formula & space group & case & functional & shortest oxygen-rhenium distance [Å] & O offset from the nearest ideal Re position [Å] \\
\hline
rhenium (Re) & No. 194 & O interstitial (O$_\text{i}$), lowest-energy site, O coordinated by 4 Re & r²SCAN & 1.93 & 1.52 \\